crystal & space group & theory & calculated lowest direct bandgap [eV] & calculated band gap in the presence of spin-orbit coupling [eV] \\
\hline
tetragonal Sr$_2$PtTiO$_6$ & I4/m, No. 87 & DFT-r2SCAN & 1.36 & 1.25 \\
monoclinic Ba$_2$ZnBiP & P2$_1$/m, No. 11 & r2SCAN+rVV10 & 0.55 & 0.39 \\
Li8PtO6 & R-3 & DFT-r2SCAN & 2.67 & 2.64 \\
monoclinic Zn$_3$Te$_2$Se & Cc, No. 9 & r2SCAN+rVV10 & 1.72 & 1.51 \\